Formula & Symmetry & Case & Method & Density of states N(E) averaged over approximately E$_F$ ± 0.2 eV [states/eV per atom] \\
\hline
cubic Mo$_3$Si (molybdenum silicide) & Pm$\bar{3}$n & on the lattice of Cr3Si & PBE & 0.395 \\